Calculated properties

oxygen vacancy in amorphous indium–zinc oxide (In:Zn atomic ratio 1:3) by r2SCAN + transition-state theory (remark: a learned potential made the glass; not checked against measurements) => σ(Ea) of the defect diffusivity across samples, q = +2, T = 100–400 °C 0.18 eV
iridium (Ir) (space group Fm-3m, no. 225), chlorine atoms randomly occupying iridium lattice sites, concentration of 2.9 per 100 host sites by DFT-PBEsol => density of states at the Fermi level 0.90 states/(eV atom)
a-In–Ga–Zn–O with cation ratio In:Ga:Zn = 2:3:1, O atom (bonded to 2 Ga and 1 Zn at 1.85 to 1.98 Å), quenched, defect-free, sample ID 4 by DFT-r2SCAN (remark: such values missed their lab check; a learned potential made the glass) => electric quadrupole coupling constant C_Q of the O-17 nucleus 5.73 MHz, asymmetry parameter of the nuclear quadrupole interaction 0.37
wurtzite aluminium nitride (space group P63mc, no. 186), cobalt-for-aluminum substitution, charge -2, spin 1, about C1 symmetry, nucleus: Co with 4 N at 2.06 to 2.14 Å, part of the defect and with the most spin by DFT-HSE06 (remark: transition-metal guests' couplings missed their lab check; the orbital term is left out, and may be large) => A_iso(⁵⁹Co) -131 MHz, anisotropic ⁵⁹Co hyperfine parameter b (A∥ = a + 2b) -13.3 MHz
2H-WSe2 (P63/mmc) substitutionally doped with oxygen to 6.7×10²⁰ cm⁻³ (2.08% of the selenium sites), bulk layered host at its undoped r2SCAN+rVV10 lattice constants, regularly spaced neutral dopants, without spin-orbit effects by TASK on r2SCAN+rVV10 geometries (remark: not checked against measurements) => doping-induced valence band edge shift (aligned at the host cores) 0.043 eV, spectral weight PKm(k) of the valence band edge state 97 %, O-projected weight of the valence-band edge 1.3 %
W(110)-(2×1)-O with O in threefold hollows at half-monolayer coverage, band of the Si-O stretch of O bonded to Si and three W (mixed with the symmetric W-O stretch of O bonded to Si and three W; one mode per cell) at the reacting site after the step SiMe3(NMe2) → SiMe3* + NMe2*, slab model with a cell area of 1.1 nm² by DFT-PBEsol (remark: not checked against measurements; the product may have lower forms) => out-of-plane IR intensity per cell 76 km/mol
MoSi2 (space group I4/mmm), Pd migration by the vacancy mechanism, on Mo's site, paired with a vacancy of Mo by DFT-r2SCAN (remark: not checked against measurements; may not be converged with the cell's size) => Eb(solute–vacancy), with Eb > 0 for attraction 0.27 eV
reaction in water of the H2PO4⁻ anion with the silicon nitride model compound Si(NHSiH3)(NH2)2-NHSiH3 to break the Si–N bond, 3 additional explicit water molecules, 1 M etchant, associative mechanism by LC-ωPBE-D3(BJ)/SMD//B3LYP-D4 (remark: this method missed its lab check; the change with temperature is unreliable; ωB97M-V's Si-N barriers are far below those from measured etch rates) => log₁₀(k_TST/s⁻¹) per bond (80 °C, [etchant] = 1 M) 7.2, log₁₀(k_TST/s⁻¹) per bond (160 °C, [etchant] = 1 M) 6.3
α-aluminium oxide (space group R-3c, no. 167), missing oxygen atom adjacent to an yttrium-for-aluminum substitution, charge +1, spin 1/2, about C1 symmetry, nucleus: Y with 9 O at 2.07 to 3.04 Å, part of the defect, 3.06 Å from the atom with the most spin by r2SCAN on HSE06 geometries => spin-up minus spin-down electron count in the atom's Voronoi cell 0.236 electrons
nickel monoaluminide (NiAl) (space group Pm-3m, no. 221), complex of substitutional Ru_Ni with off-centre O_Ni, CsCl-type structure, 108-site supercell, pair separation 4.91 Å, lattice-site separation 4.05 Å, no shared host neighbors, O coordinated by 4 Al and 1 Ni by DFT-r2SCAN (remark: not checked against measurements; may include binding to the vacancy beside O) => binding energy (positive for attraction) 0.049 eV
a-In–Ga–Zn–O with cation ratio In:Ga:Zn = 2:2:1, hydroxyl's O at interstitial H (charge +1) by HSE06 ΔSCF on r2SCAN geometries (remark: a learned potential made the glass; some sites include a lasting rearrangement of the glass) => dispersion (1 s.d.) of oxygen 1s core-level shifts among 33 sites 0.41 eV
a-In–Ga–Zn–O with cation ratio In:Ga:Zn = 5:1:3, In atom (bonded to 5 O; to 6 O without the defect; 2.67 Å from the defect) at interstitial H (charge -1; as a hydroxyl; nearest metals Ga at 2.3 Å, Zn at 2.4 Å, In at 2.7 Å, Zn at 2.8 Å and In at 2.9 Å) by DFT-r2SCAN (remark: such values missed their lab check, which had only other elements; a learned potential made the glass; it may ionize in a larger cell; metals trap two of the electrons, and in HSE06 such forms are almost never as stable as charge +1; includes a lasting rearrangement of the glass; the sign means little, as η is near 1) => ¹¹⁵In nuclear quadrupole coupling constant (C_Q) 192 MHz, asymmetry parameter of the nuclear quadrupole interaction 0.98
H interstitial in amorphous In-Mg-O (In:Mg = 5:1), averaged over sites by HSE06 + transition-state theory with r2SCAN prefactors (remark: a learned potential made the glass; not checked against measurements; leaves out hops that are too fast for the theory, which lowers the mean) => log10 of the intersite proton jump rate in Hz at 400 °C, lowest-barrier hop between O sites, charge state +1 8.9
a-InGaZnO4, one N2 molecule, at the minimum-energy site of one simulation cell, centre 2.12 Å from the closest atom of the guest-free glass, closest contact N···Zn = 2.06 Å by PBE0-D3(BJ) on r2SCAN+rVV10 geometries (remark: not checked against measurements; a learned potential made the glass; bonds of the glass change) => E_sol (vs. free gas, < 0 if bound) 1.25 eV
hydroxylated hexagonal La2O3(0001), with 10.0 OH per nm², reaction O-H* + O-Ta(NMe2)4* → (O)2Ta(NMe2)3* + HNMe2 (later ligand exchange; following O-H* + Ta(NMe2)5 → O-Ta(NMe2)4* + HNMe2; the grafted Ta is bonded to one O of the surface), 1.20 nm² cell by r2SCAN+rVV10 (remark: this method missed its lab check on barriers; the path ends above the lowest product, and the step's own rise may be far lower) => overall reaction barrier, maximum energy rise from any state to a subsequent state, including product desorption 1.12 eV
a Ge dangling bond (backed by two Ge and one O) near the interface of SiO2 on Ge(001), 0.6 Å into the Ge from interface 1, total charge 0, reaction: Ge• + NH3 → Ge-NH2 + H by r2SCAN + harmonic transition-state theory (remark: one path at one site in one model; the bonds that change differ from those named; the released atom ends up bonded, not free; only H's modes are counted; no tunnelling; not checked against measurements) => hydrogen/deuterium rate ratio of the back reaction at 125 °C 2.5, hydrogen/deuterium rate ratio of the back reaction at 400 °C 1.8